DFT results

At the HISS level, carbon on the oxygen site near the interface of a-HfO₂ on a-In₃GaZn₂O₈ (0.5 angstroms inside the In₃GaZn₂O₈ (amorphous) from interface 1) (remark: one site in one model; a metastable level in HSE06; includes a wider rearrangement of the stack; the same calculation in HSE06 missed its lab check) shows a (+3/+2) charge transition level above the VBM of amorphous In₃GaZn₂O₈ of 2.15 eV.
At the TASK level, nitrogen on the oxygen site with added hydrogen near the interface of a-Al₂O₃ on a-In₃GaZn₂O₈ (2.4 angstroms inside the In₃GaZn₂O₈ (amorphous) from interface 1) (remark: one site in one model; one charge is only metastable; the glass itself may hold the carrier; the passivant doesn't stay bonded at the defect; the same calculation in HSE06 missed its lab check) shows a (+1/0) charge transition level above the VBM of amorphous In₃GaZn₂O₈ of -0.35 eV.